Computed values

Q: What does r²SCAN give for an O atom (bonded to 2 In and 1 Zn; 3.03 Å from the defect) at an O vacancy holding one H (charge +1; as H on metal; the missing O was bonded to 1 In, 1 Ga and 1 Zn; nearest metals In at 1.9 Å, Ga at 2.3 Å, Zn at 2.4 Å, In at 2.8 Å and In at 3.4 Å) in amorphous InGaZnO<sub>4</sub> (remark: not checked against measurements; a learned potential made the glass; without the cell's charged background, about 0.2 eV higher per unit of positive charge; with the core hole its sign may differ)?
A: The initial-state O 1s binding-energy shift (relative to its element's mean in the defect-free film) is -0.25 eV and the initial-state O 1s binding-energy shift (relative to the same atom without the defect) is 0.30 eV.

Task: estimate the r²SCAN result for an O atom (bonded to 3 In and 1 Zn; to 2 In and 1 Zn without the defect; 3.63 Å from the defect) at interstitial H (charge -1; as a hydroxyl; nearest metals In at 2.7 Å, In at 2.8 Å, In at 2.9 Å, Ga at 2.9 Å and Ga at 2.9 Å) in amorphous In-Ga-Zn oxide (In:Ga:Zn = 2:1:1) (remark: not checked against measurements; a learned potential made the glass; metals trap two of the electrons, and in HSE06 such forms are almost never as stable as charge +1; includes a lasting rearrangement of the glass; without the cell's charged background, about 0.2 eV higher per unit of positive charge; with the core hole its sign may differ).
Answer: initial-state O 1s binding-energy shift (relative to its element's mean in the defect-free film) 0.04 eV and initial-state O 1s binding-energy shift (relative to the same atom without the defect) -0.28 eV